Computed values

Calculations on MoB2O6 [Pnma] with r²SCAN yield a Wulff-averaged surface energy of 0.26 J/m2, an area fraction of the dominant facet family in the Wulff shape of 35 %, a flatness of the equilibrium crystal shape of 1.02, an elongation of the Wulff shape of 1.21, a Wulff shape sphericity Ψ of 0.85 and a formation energy ΔE$_f$ for a 5 nm crystallite of -2.264 eV/atom.
Calculations on lanthanum sulfide [I-42d] with r²SCAN yield a Wulff-averaged surface energy of 0.72 J/m2, an area fraction of the dominant facet family in the Wulff shape of 36 %, a flatness of the equilibrium crystal shape of 1.03, an elongation of the Wulff shape of 1, a Wulff shape sphericity Ψ of 0.96 and a formation energy ΔE$_f$ for a 5 nm crystallite of -2.356 eV/atom.
With r²SCAN, we obtain for O$_{12}$Ru$_4$Sr [P2/m] a Wulff-averaged surface energy of 0.25 J/m2, an area fraction of the dominant facet family in the Wulff shape of 41 %, a flatness of the equilibrium crystal shape of 1.62, an elongation of the Wulff shape of 1.19, a Wulff shape sphericity Ψ of 0.85 and a formation energy ΔE$_f$ for a 5 nm crystallite of -1.176 eV/atom.
Calculations on dicalcium ferrite [P-3m1] with r2SCAN+U yield a Wulff-averaged surface energy of 0.74 J/m2, an area fraction of the dominant facet family in the Wulff shape of 65 %, a flatness of the equilibrium crystal shape of 1.17, an elongation of the Wulff shape of 1, a Wulff shape sphericity Ψ of 0.84 and a formation energy ΔE$_f$ for a 5 nm crystallite of -2.298 eV/atom.
With r²SCAN, we obtain for gadolinium oxide [R-3c] a Wulff-averaged surface energy of 1.18 J/m2, an area fraction of the dominant facet family in the Wulff shape of 56 %, a flatness of the equilibrium crystal shape of 1, an elongation of the Wulff shape of 1.04, a Wulff shape sphericity Ψ of 0.93 and a formation energy ΔE$_f$ for a 5 nm crystallite of -3.528 eV/atom.
Calculations on BaPd$_2$Y [Pmmn] with r²SCAN yield a Wulff-averaged surface energy of 0.41 J/m2, an area fraction of the dominant facet family in the Wulff shape of 59 %, a flatness of the equilibrium crystal shape of 3.03, an elongation of the Wulff shape of 1.02, a Wulff shape sphericity Ψ of 0.74 and a formation energy ΔE$_f$ for a 5 nm crystallite of -0.599 eV/atom.
With r²SCAN, we obtain for AcAlO3 [Pm-3m] a Wulff-averaged surface energy of 1.57 J/m2, a flatness of the equilibrium crystal shape of 1, an elongation of the Wulff shape of 1, a Wulff shape sphericity Ψ of 0.97 and a formation energy ΔE$_f$ for a 5 nm crystallite of -3.457 eV/atom.
Calculations on LaC6 [P63/mmc] with r2SCAN+rVV10 yield a Wulff-averaged surface energy of 1.53 J/m2, a flatness of the equilibrium crystal shape of 2.57, an elongation of the Wulff shape of 1 and a formation energy ΔE$_f$ for a 5 nm crystallite of -0.004 eV/atom.
Calculations on Ag [Fm-3m] with r²SCAN yield a Wulff-averaged surface energy of 0.97 J/m2, an area fraction of the dominant facet family in the Wulff shape of 55 %, a flatness of the equilibrium crystal shape of 1, an elongation of the Wulff shape of 1, a Wulff shape sphericity Ψ of 0.95 and a formation energy ΔE$_f$ for a 5 nm crystallite of 0.134 eV/atom. As measured, it has a mean surface energy of 1.14 J/m².
Calculations on As$_6$In$_8$Te$_3$ [P31m] with r2SCAN+rVV10 yield a Wulff-averaged surface energy of 0.36 J/m2, an area fraction of the dominant facet family in the Wulff shape of 58 %, a flatness of the equilibrium crystal shape of 2.5, an elongation of the Wulff shape of 1 and a formation energy ΔE$_f$ for a 5 nm crystallite of -0.236 eV/atom.
With r2SCAN+U, we obtain for KCuO2 [Pnma] a Wulff-averaged surface energy of 0.35 J/m2, an area fraction of the dominant facet family in the Wulff shape of 46 %, a flatness of the equilibrium crystal shape of 1.81, an elongation of the Wulff shape of 3.34, a Wulff shape sphericity Ψ of 0.69 and a formation energy ΔE$_f$ for a 5 nm crystallite of -1.058 eV/atom.
With r²SCAN, we obtain for N$_{16}$NaSi$_8$TiW$_3$ [P-6m2] a Wulff-averaged surface energy of 0.69 J/m2, an area fraction of the dominant facet family in the Wulff shape of 81 %, a flatness of the equilibrium crystal shape of 8.5, an elongation of the Wulff shape of 1 and a Wulff shape sphericity Ψ of 0.48.
With r²SCAN, we obtain for SnCl2F2 [I41/a] (remark: with most of the surface rearranged) a Wulff-averaged surface energy of 0.11 J/m2, a flatness of the equilibrium crystal shape of 1, an elongation of the Wulff shape of 1.33 and a formation energy ΔE$_f$ for a 5 nm crystallite of -1.873 eV/atom.
With r2SCAN+rVV10, we obtain for Cu(NO3)2 [I41/a] (remark: with most of the surface rearranged) a Wulff-averaged surface energy of 0.13 J/m2, an area fraction of the dominant facet family in the Wulff shape of 70 %, a flatness of the equilibrium crystal shape of 1, an elongation of the Wulff shape of 1.17, a Wulff shape sphericity Ψ of 0.80 and a formation energy ΔE$_f$ for a 5 nm crystallite of -0.356 eV/atom.
Calculations on TiAlB4 [P6/mmm] with r²SCAN yield a Wulff-averaged surface energy of 2.14 J/m2, an area fraction of the dominant facet family in the Wulff shape of 34 %, a flatness of the equilibrium crystal shape of 1.83, an elongation of the Wulff shape of 1, a Wulff shape sphericity Ψ of 0.90 and a formation energy ΔE$_f$ for a 5 nm crystallite of -0.367 eV/atom.
Calculations on O$_{33}$Ta$_{28}$ [P4/mmm] with r²SCAN yield a Wulff-averaged surface energy of 0.60 J/m2, an area fraction of the dominant facet family in the Wulff shape of 76 %, a flatness of the equilibrium crystal shape of 5.92, an elongation of the Wulff shape of 1, a Wulff shape sphericity Ψ of 0.56 and a formation energy ΔE$_f$ for a 5 nm crystallite of -2.160 eV/atom.
With r²SCAN, we obtain for RbHf6N8 [P2/m] a Wulff-averaged surface energy of 0.62 J/m2, an area fraction of the dominant facet family in the Wulff shape of 71 %, a flatness of the equilibrium crystal shape of 5.09, an elongation of the Wulff shape of 1.03, a Wulff shape sphericity Ψ of 0.58 and a formation energy ΔE$_f$ for a 5 nm crystallite of -1.599 eV/atom.
Calculations on iridium [P6$_3$/mmc] with r²SCAN yield a Wulff-averaged surface energy of 2.68 J/m2, an area fraction of the dominant facet family in the Wulff shape of 33 %, a flatness of the equilibrium crystal shape of 1.01, an elongation of the Wulff shape of 1, a Wulff shape sphericity Ψ of 0.94 and a formation energy ΔE$_f$ for a 5 nm crystallite of 0.345 eV/atom.
With r2SCAN+rVV10, we obtain for Ca4Th3Sn2As8 [R-3m] a Wulff-averaged surface energy of 0.58 J/m2, an area fraction of the dominant facet family in the Wulff shape of 57 %, a flatness of the equilibrium crystal shape of 2.26, an elongation of the Wulff shape of 1, a Wulff shape sphericity Ψ of 0.76 and a formation energy ΔE$_f$ for a 5 nm crystallite of -1.158 eV/atom.
With r²SCAN, we obtain for tantalum pentoxide [C2/m] a Wulff-averaged surface energy of 0.92 J/m2, an area fraction of the dominant facet family in the Wulff shape of 32 %, a flatness of the equilibrium crystal shape of 1.63, an elongation of the Wulff shape of 1.34, a Wulff shape sphericity Ψ of 0.85 and a formation energy ΔE$_f$ for a 5 nm crystallite of -2.953 eV/atom.
Calculations on In$_{12}$IrLa$_4$ [Im-3m] (face: (1 0 0)) with r²SCAN yield a Wulff-averaged surface energy of 0.93 J/m2, a flatness of the equilibrium crystal shape of 1, an elongation of the Wulff shape of 1, a Wulff shape sphericity Ψ of 0.97, a formation energy ΔE$_f$ for a 5 nm crystallite of -0.420 eV/atom and a proportion of the equilibrium crystal habit covered by {100} faces of 24 %.
With r²SCAN, we obtain for Pb3O4 [P42/mbc] a Wulff-averaged surface energy of 0.37 J/m2, an area fraction of the dominant facet family in the Wulff shape of 54 %, a flatness of the equilibrium crystal shape of 1.01, an elongation of the Wulff shape of 2.48, a Wulff shape sphericity Ψ of 0.84 and a formation energy ΔE$_f$ for a 5 nm crystallite of -1.103 eV/atom.
With r²SCAN, we obtain for Cr$_2$F$_8$Sn [P2/c] a Wulff-averaged surface energy of 0.53 J/m2, an area fraction of the dominant facet family in the Wulff shape of 46 %, a flatness of the equilibrium crystal shape of 1.38, an elongation of the Wulff shape of 1.08, a Wulff shape sphericity Ψ of 0.84 and a formation energy ΔE$_f$ for a 5 nm crystallite of -2.839 eV/atom.
With r2SCAN+rVV10, we obtain for Al$_2$BaS$_{10}$Si$_3$ [P4/mcc] (remark: with most of the surface rearranged) a Wulff-averaged surface energy of 0.35 J/m2, an area fraction of the dominant facet family in the Wulff shape of 44 %, a flatness of the equilibrium crystal shape of 1, an elongation of the Wulff shape of 3.34, a Wulff shape sphericity Ψ of 0.79 and a formation energy ΔE$_f$ for a 5 nm crystallite of -1.066 eV/atom.
With r2SCAN+rVV10, we obtain for Cs$_3$Ga$_2$Mo$_3$Te$_7$ [C2/m] a Wulff-averaged surface energy of 0.28 J/m2, an area fraction of the dominant facet family in the Wulff shape of 34 %, a flatness of the equilibrium crystal shape of 1.23, an elongation of the Wulff shape of 1.94, a Wulff shape sphericity Ψ of 0.87 and a formation energy ΔE$_f$ for a 5 nm crystallite of -0.615 eV/atom.
With r²SCAN, we obtain for As$_4$Fe$_3$Mn$_2$ [P4$_2$/m] a Wulff-averaged surface energy of 0.63 J/m2, an area fraction of the dominant facet family in the Wulff shape of 69 %, a flatness of the equilibrium crystal shape of 1, an elongation of the Wulff shape of 1.87, a Wulff shape sphericity Ψ of 0.83 and a formation energy ΔE$_f$ for a 5 nm crystallite of -0.108 eV/atom.
With r2SCAN+rVV10, we obtain for Ge$_8$Ir$_8$K$_3$NaZn$_4$ [P4mm] a Wulff-averaged surface energy of 0.42 J/m2, an area fraction of the dominant facet family in the Wulff shape of 76 %, a flatness of the equilibrium crystal shape of 6.34, an elongation of the Wulff shape of 1, a Wulff shape sphericity Ψ of 0.56 and a formation energy ΔE$_f$ for a 5 nm crystallite of -0.193 eV/atom.
With r²SCAN, we obtain for BaCu2O4 [Cmmm] a Wulff-averaged surface energy of 0.49 J/m2, an area fraction of the dominant facet family in the Wulff shape of 76 %, a flatness of the equilibrium crystal shape of 1.48, an elongation of the Wulff shape of 1.51, a Wulff shape sphericity Ψ of 0.78 and a formation energy ΔE$_f$ for a 5 nm crystallite of -1.373 eV/atom.
Calculations on KO$_2$Sc [R-3m] with PBEsol yield a Wulff-averaged surface energy of 0.57 J/m2, an area fraction of the dominant facet family in the Wulff shape of 93 %, a flatness of the equilibrium crystal shape of 1, an elongation of the Wulff shape of 1.09, a Wulff shape sphericity Ψ of 0.83 and a formation energy ΔE$_f$ for a 5 nm crystallite of -2.774 eV/atom.
With r2SCAN+rVV10, we obtain for CsCuTeS3 [P213] a Wulff-averaged surface energy of 0.27 J/m2, an area fraction of the dominant facet family in the Wulff shape of 96 %, a flatness of the equilibrium crystal shape of 1, an elongation of the Wulff shape of 1, a Wulff shape sphericity Ψ of 0.91 and a formation energy ΔE$_f$ for a 5 nm crystallite of -0.444 eV/atom.
With r2SCAN+rVV10, we obtain for KP$_3$Si$_3$ [Pbam] a Wulff-averaged surface energy of 0.69 J/m2, an area fraction of the dominant facet family in the Wulff shape of 43 %, a flatness of the equilibrium crystal shape of 1.92, an elongation of the Wulff shape of 1.05, a Wulff shape sphericity Ψ of 0.86 and a formation energy ΔE$_f$ for a 5 nm crystallite of -0.235 eV/atom.
Calculations on Hf$_2$N$_2$Te [P-3m1] with r²SCAN (remark: with most of the surface rearranged) yield a Wulff-averaged surface energy of 0.72 J/m2, an area fraction of the dominant facet family in the Wulff shape of 65 %, a flatness of the equilibrium crystal shape of 1.2, an elongation of the Wulff shape of 1, a Wulff shape sphericity Ψ of 0.86 and a formation energy ΔE$_f$ for a 5 nm crystallite of -1.529 eV/atom.